Compound  Space group  System  Method  Result
orthorhombic Rh2GaSn3  Cmmm  -  r²SCAN  theoretical density 9.15 g/cm^3; cohesive energy per atom 4.29 eV per atom; electronic density of states at the Fermi level N(EF) 0.365 per eV per atom
cubic Ce2NiCu  Fm-3m  (110)-oriented surface  r²SCAN  surface energy 0.7 J m⁻²